Substitutional Cl on the S site (ClS) in zinc-blende ZnS (most stable geometry for each charge state) was studied in HSE06 hybrid DFT (remark: not checked against measurements), where its isotropic elastic dipole in charge state +1 with the Fermi level at the VBM (positive for lattice expansion) equals 4.1 eV.
Within ωB97M-V//ωB97X-D3(BJ), the gas-phase dissociation YCl3(NHMe2)⁺ (in loosely held pieces) → YCl2(NHMe2)⁺ + Cl (remark: not checked against measurements) is found to have a ΔE of dissociation at 0 K of 1.84 eV.
The reaction In* + 3 F* + 3 HCl(g) → In vacancy + InCl3(g) + 3 HF(g) at a top In atom (originally bonded to 6 F) on InF3(01-12) (1.17 nm² cell) was studied in RPBE//r²SCAN+rVV10 (remark: r2SCAN+rVV10 missed its lab check on which materials etch), where its overall ΔE per removed atom equals 1.65 eV.
The Ge-C pair (GeAl–CO) in alpha-alumina (charge -1, C1 symmetry, local vibrational mode: the highest of 2) was studied in PBEsol at r²SCAN's lattice (remark: its lab check passed, but had no case like this), where its mode frequency (harmonic) equals 1065 cm⁻¹.
Cu on Zn's site next to a vacancy of O in wurtzite ZnO (space group P63mc) (charge +2, spin 1/2, about Cs symmetry, nucleus: O with 1 Cu at 1.85 Å and 3 Zn at 1.97 to 2.02 Å, 1.85 Å from the atom with the most spin, mean of 2 alike) was studied in HSE06 hybrid DFT, where its oxygen-17 hyperfine interaction tensor eigenvalue closest to zero equals -1.43 MHz, its intermediate-magnitude principal value of the ¹⁷O hyperfine tensor equals -1.74 MHz, its largest-magnitude principal value of the ¹⁷O hyperfine tensor equals -39.3 MHz and its core spin-polarisation contribution to A_iso(¹⁷O) equals 9.97 MHz.
Within rev-vdW-DF2, O3 adsorbate on the clean (111) surface of rhodium (molecular adsorbate, areal density 1.01 nm⁻²) (remark: the same calculation in r2SCAN+rVV10 missed its lab check; at best metastable, as a reacted form is lower in r2SCAN+rVV10) is found to have a ΔE_ads (negative means binding) of -2.73 eV.
gaseous HfCp2 (name: bis(cyclopentadienyl)hafnium) was studied in ωB97M-V//ωB97X-D3(BJ) (remark: the singlet is spin-contaminated, so the true gap is probably about twice this; a ground state's spin is unsure), where its triplet-to-singlet electronic energy change equals 0.03 eV.
gaseous BCl2(NSi2H6) (name: dichloro(disilylamino)borane) was studied in ωB97M-V//ωB97X-D3(BJ) (remark: not checked against measurements), where its adiabatic IP equals 9.74 eV.